We ran r2SCAN on orthorhombic SnSi₅Ge₆ (C222) and found that its reciprocal of the direction-averaged inverse hole effective mass is 0.143 mₑ.